DFT results

When PuNbO4 (space group C2/c, monoclinic) is calculated with r2SCAN+U, the magnetization M is 0.00 μ_B/atom.
We ran r2SCAN meta-GGA on Ca2Fe2C3 (space group C2/m) and found that its magnetization M is 0.00 μ_B/atom.
When Hf3Fe7Co2 (space group R-3m, rhombohedral) is calculated with r2SCAN meta-GGA, the magnetization M is 1.43 μ_B/atom.
When TlCdMnBr5 (space group C2/c, monoclinic) is calculated with r2SCAN+U+rVV10, the magnetization M is 0.00 μ_B/atom.
We ran r2SCAN+rVV10 on Li2PuSn3Se6 (space group C2/m, monoclinic) and found that its magnetization M is 0.00 μ_B/atom.
When CrSnSe2 (space group P1) is calculated with r2SCAN meta-GGA, the magnetization M is 0.00 μ_B/atom.
We ran r2SCAN+U on Tl2Mn3F8 (space group C2/m, monoclinic) and found that its magnetization M is 1.15 μ_B/atom.
We ran r2SCAN meta-GGA on TlCeF6 (space group Fm-3m) and found that its magnetization M is 0.12 μ_B/atom.
We ran r2SCAN+rVV10 on Hg2NbCl5 (space group I4mm, tetragonal) and found that its magnetization M is 0.00 μ_B/atom.
We ran r2SCAN+rVV10 on K4Ac3NpTe8 (space group R-3m) and found that its magnetization M is 0.25 μ_B/atom.
We ran r2SCAN+rVV10 on SrGdCuTe2S (space group Cmcm, orthorhombic) and found that its magnetization M is 0.00 μ_B/atom.
We ran r2SCAN+U+rVV10 on RbPbMnBr5 (space group C2/c, monoclinic) and found that its magnetization M is 0.00 μ_B/atom.
We ran r2SCAN meta-GGA on Sr2CuF8 (space group P-1, triclinic) and found that its magnetization M is 0.09 μ_B/atom.
We ran r2SCAN meta-GGA on TaMnPt2 (space group P4/mmm, tetragonal) and found that its magnetization M is 0.50 μ_B/atom.
We ran r2SCAN meta-GGA on Ba2PuO3 (space group Cmc21, orthorhombic) and found that its magnetization M is 0.00 μ_B/atom.
We ran r2SCAN meta-GGA on W2Mn5AlB2 (space group P4/mbm, tetragonal) and found that its magnetization M is 0.72 μ_B/atom.
When AgPtH2Cl8 (space group C2/m, monoclinic) is calculated with r2SCAN+rVV10, the magnetization M is 0.00 μ_B/atom.
We ran r2SCAN meta-GGA on ordered Rb0.5Na0.5OsO4 (space group C2/m, monoclinic) and found that its magnetization M is 0.00 μ_B/atom.
We ran r2SCAN meta-GGA on Mg3Fe2Ga (space group Fd-3m, cubic) and found that its magnetization M is 0.00 μ_B/atom.
We ran r2SCAN+U on NaMoO(P2O7) (space group P212121, orthorhombic) and found that its magnetization M is 0.00 μ_B/atom.
When Rb3GdBr6 (space group C2, monoclinic) is calculated with r2SCAN+rVV10, the magnetization M is 0.70 μ_B/atom.
We ran r2SCAN meta-GGA on Sr3La (space group P63/mmc) and found that its magnetization M is 0.28 μ_B/atom.
When VCrP4 (space group Cm, monoclinic) is calculated with r2SCAN meta-GGA, the magnetization M is 0.00 μ_B/atom.
We ran r2SCAN+U on CoAlTeO6 (space group C2/c) and found that its magnetization M is 0.00 μ_B/atom.
When C6H18Cl2N18NiO4 (space group P3, trigonal) is calculated with r2SCAN+rVV10, the magnetization M is 0.04 μ_B/atom.
We ran r2SCAN+U on Li3TiV2O6 (space group P-1, triclinic) and found that its magnetization M is 0.00 μ_B/atom.
We ran r2SCAN+rVV10 on MFM-300(V(IV)) (C16H6O10V2) and found that its magnetization M is 0.03 μ_B/atom.
When Sr2PaVS6 (space group P21/c, monoclinic) is calculated with r2SCAN meta-GGA, the magnetization M is 0.20 μ_B/atom.
We ran r2SCAN meta-GGA on Ti4PdSi (space group P4/mcc, tetragonal) and found that its magnetization M is 0.00 μ_B/atom.
When Nb3Mn4Al (space group P4/mmm, tetragonal) is calculated with r2SCAN meta-GGA, the magnetization M is 0.00 μ_B/atom.
We ran r2SCAN+rVV10 on Ba2Sr4As3O2 (space group I4/mmm, tetragonal) and found that its magnetization M is 0.00 μ_B/atom.
We ran r2SCAN meta-GGA on NbCrB3 (space group Cmcm, orthorhombic) and found that its magnetization M is 0.00 μ_B/atom.